{"formula": "amorphous indium gallium zinc oxide with an atomic ratio of In:Ga:Zn = 1:4:1", "case": "O atom (bonded to 3 Ga; 2.59 Å from the defect) at an O vacancy holding one H (charge +1; as H on metal; the missing O was bonded to 2 Ga and 1 Zn; nearest metals Ga at 1.7 Å, Ga at 2.2 Å, Zn at 2.7 Å, Ga at 2.9 Å and Ga at 3.5 Å)", "xc": "r2SCAN", "remark": "such values missed their lab check; a learned potential made the glass", "quadrupole coupling C_Q of ¹⁷O [MHz]": 4.57, "field-gradient asymmetry η": 0.56}
{"formula": "amorphous In-Ga oxide (In:Ga = 1:2)", "case": "O atom (bonded to 2 In and 1 Ga at 1.89 to 2.09 Å), defect-free, quenched sample 5", "xc": "r2SCAN", "remark": "such values missed their lab check; a learned potential made the glass", "quadrupole coupling C_Q of ¹⁷O [MHz]": 5.77, "field-gradient asymmetry η": 0.44}
{"formula": "amorphous ternary oxide containing gallium and zinc in a mole ratio of 2 to 1", "case": "O atom (bonded to 1 Ga and 2 Zn; 2.95 Å from the defect) at an O vacancy (charge +2; the missing O was bonded to 2 Ga and 2 Zn; nearest metals Ga at 2.2 Å, Zn at 2.4 Å, Ga at 2.4 Å, Zn at 2.7 Å and Zn at 2.8 Å)", "xc": "r2SCAN", "remark": "such values missed their lab check; a learned potential made the glass", "quadrupole coupling C_Q of ¹⁷O [MHz]": 4.30, "field-gradient asymmetry η": 0.79}
{"formula": "amorphous ternary oxide containing indium and gallium in a mole ratio of 3 to 1", "case": "O atom (bonded to 3 In; 1.79 Å from the defect) at interstitial H (charge -1; as a hydroxyl; nearest metals In at 2.5 Å, In at 2.6 Å, In at 2.8 Å, In at 3.0 Å and In at 3.3 Å)", "xc": "r2SCAN", "remark": "such values missed their lab check; a learned potential made the glass; it may ionize in a larger cell; metals trap two of the electrons, and in HSE06 such forms are almost never as stable as charge +1; the sign means little, as η is near 1", "quadrupole coupling C_Q of ¹⁷O [MHz]": -3.37, "field-gradient asymmetry η": 0.97}
{"formula": "amorphous Ga-Zn oxide (Ga:Zn = 1:1)", "case": "O atom (bonded to 2 Ga and 1 Zn; to 2 Ga and 2 Zn without the defect; 2.76 Å from the defect) at an O vacancy holding two H (charge +2; as one H on metal and a hydroxyl; the missing O was bonded to 2 Ga and 1 Zn; nearest metals Ga at 1.5 Å, Zn at 2.4 Å, Ga at 2.5 Å, Zn at 3.1 Å and Zn at 3.3 Å)", "xc": "r2SCAN", "remark": "such values missed their lab check; a learned potential made the glass", "quadrupole coupling C_Q of ¹⁷O [MHz]": 4.63, "field-gradient asymmetry η": 0.42}
{"formula": "amorphous indium gallium zinc oxide with an atomic ratio of In:Ga:Zn = 4:2:3", "case": "O atom (bonded to 3 In; 2.94 Å from the defect) at an O vacancy holding one H (charge -1; as H on metal; the missing O was bonded to 2 In and 1 Ga; nearest metals In at 1.8 Å, In at 1.8 Å, Ga at 2.1 Å, In at 3.1 Å and Ga at 3.2 Å)", "xc": "r2SCAN", "remark": "such values missed their lab check; a learned potential made the glass; it may ionize in a larger cell; metals trap two of the electrons, and in HSE06 such forms are almost never as stable as charge +1", "quadrupole coupling C_Q of ¹⁷O [MHz]": 5.08, "field-gradient asymmetry η": 0.42}
{"formula": "amorphous In-Zn oxide (In:Zn = 1:3)", "case": "O atom (bonded to 4 Zn; 2.97 Å from the defect) at an O vacancy with one H 2.2 Å away (charge -1; as H on metal; the missing O was bonded to 1 In and 3 Zn; the metals nearest to the vacant site are Zn at 1.6 Å, In at 1.9 Å, Zn at 2.1 Å, Zn at 2.2 Å and Zn at 3.2 Å)", "xc": "LAK on r²SCAN geometries", "remark": "such values missed their lab check; a learned potential made the glass; the structure isn't a minimum in HSE06; it may ionize in a larger cell; metals trap two of the electrons, and in HSE06 such forms are almost never as stable as charge +1; the sign means little, as η is near 1", "quadrupole coupling C_Q of ¹⁷O [MHz]": 1.71}
{"formula": "amorphous ternary oxide containing gallium and zinc in a mole ratio of 1 to 5", "case": "O atom (bonded to 4 Zn; 3.06 Å from the defect) at an O vacancy holding two H (charge +2; as one H on metal and a hydroxyl; the missing O was bonded to 4 Zn; nearest metals Zn at 1.9 Å, Zn at 1.9 Å, Zn at 2.3 Å, Zn at 2.9 Å and Zn at 3.1 Å)", "xc": "LAK on r²SCAN geometries", "remark": "such values missed their lab check; a learned potential made the glass", "quadrupole coupling C_Q of ¹⁷O [MHz]": -2.47}
{"formula": "amorphous In2O3", "case": "O atom (bonded to 4 In; 3.18 Å from the defect) at interstitial H (charge -1; as a hydroxyl; nearest metals In at 2.3 Å, In at 2.7 Å, In at 2.7 Å, In at 2.8 Å and In at 3.1 Å)", "xc": "HSE06 on r²SCAN geometries", "remark": "such values missed their lab check; a learned potential made the glass; it may ionize in a larger cell; metals trap two of the electrons, and in HSE06 such forms are almost never as stable as charge +1; includes a lasting rearrangement of the glass", "quadrupole coupling C_Q of ¹⁷O [MHz]": 4.83}
{"formula": "amorphous indium gallium zinc oxide with an atomic ratio of In:Ga:Zn = 1:1:2", "case": "O atom (neighbours Ga at 1.86 Å (which has 4 O), Zn at 1.92 Å (4 O), In at 2.16 Å (6 O); 2.36 Å from the defect) at interstitial H (charge -1; as H on metal; nearest metals Zn at 1.6 Å, Ga at 1.8 Å, Zn at 2.9 Å, Ga at 3.0 Å and Ga at 3.3 Å)", "xc": "r2SCAN", "remark": "such values missed their lab check; a learned potential made the glass; usually not the lowest form at this charge; includes a lasting rearrangement of the glass", "quadrupole coupling C_Q of ¹⁷O [MHz]": 5.11, "field-gradient asymmetry η": 0.52}
{"formula": "amorphous In-Ga-Zn oxide (In:Ga:Zn = 3:2:1)", "case": "O atom (bonded to 2 In, 1 Ga and 1 Zn; to 1 In, 1 Ga and 1 Zn without the defect; 2.92 Å from the defect) at an O vacancy holding two H (charge 0; as two H on metals; the missing O was bonded to 1 In, 1 Ga and 1 Zn; nearest metals Ga at 1.8 Å, Zn at 1.9 Å, In at 2.2 Å, Ga at 3.2 Å and Ga at 3.5 Å)", "xc": "LAK on r²SCAN geometries", "remark": "such values missed their lab check; a learned potential made the glass; the sign means little, as η is near 1", "quadrupole coupling C_Q of ¹⁷O [MHz]": 3.29}
{"formula": "amorphous In-Ga oxide (In:Ga = 1:5)", "case": "O atom (bonded to 3 Ga; 3.68 Å from the defect) at interstitial H (charge -1; as a hydroxyl; nearest metals Ga at 2.5 Å, Ga at 2.6 Å, Ga at 2.8 Å, Ga at 3.0 Å and Ga at 3.2 Å)", "xc": "LAK on r²SCAN geometries", "remark": "such values missed their lab check; a learned potential made the glass; metals trap two of the electrons, and in HSE06 such forms are almost never as stable as charge +1; includes a lasting rearrangement of the glass", "quadrupole coupling C_Q of ¹⁷O [MHz]": 4.45}
{"formula": "amorphous form of InGaZnO4", "case": "O atom (bonded to 1 Ga and 3 Zn; 3.40 Å from the defect) at an O vacancy holding one H (charge -1; as H on metal; the missing O was bonded to 3 In and 1 Zn; nearest metals In at 2.1 Å, In at 2.1 Å, In at 2.4 Å, Zn at 2.4 Å and Zn at 3.0 Å)", "xc": "r2SCAN", "remark": "such values missed their lab check; a learned potential made the glass; it may ionize in a larger cell; metals trap two of the electrons, and in HSE06 such forms are almost never as stable as charge +1", "quadrupole coupling C_Q of ¹⁷O [MHz]": -2.07, "field-gradient asymmetry η": 0.89}
{"formula": "amorphous indium gallium zinc oxide with an atomic ratio of In:Ga:Zn = 1:3:6", "case": "O atom (neighbours Ga at 1.84 Å (which has 4 O), Zn at 1.84 Å (3 O), Ga at 1.87 Å (4 O); 3.2 Å from the defect) at an O vacancy (charge +2; the missing O was bonded to 2 Ga and 1 Zn; nearest metals Ga at 1.8 Å, Zn at 1.9 Å, Ga at 2.7 Å, In at 3.1 Å and Zn at 3.1 Å)", "xc": "LAK on r²SCAN geometries", "remark": "such values missed their lab check; a learned potential made the glass", "quadrupole coupling C_Q of ¹⁷O [MHz]": 5.20, "field-gradient asymmetry η": 0.56}
{"formula": "amorphous Ga2O3", "case": "O atom (bonded to 3 Ga at 1.84 to 2.03 Å), defect-free, quenched sample 7", "xc": "HSE06 on r²SCAN geometries", "remark": "such values missed their lab check; a learned potential made the glass", "quadrupole coupling C_Q of ¹⁷O [MHz]": 5.48}
{"formula": "amorphous indium gallium zinc oxide with an atomic ratio of In:Ga:Zn = 1:2:1", "case": "O atom (bonded to 2 Ga and 1 Zn at 1.82 to 1.93 Å) (the higher in coupling of 2 such), non-defective cell, melt-quench realization 7", "xc": "r2SCAN", "remark": "such values missed their lab check; a learned potential made the glass", "quadrupole coupling C_Q of ¹⁷O [MHz]": 5.43, "field-gradient asymmetry η": 0.39}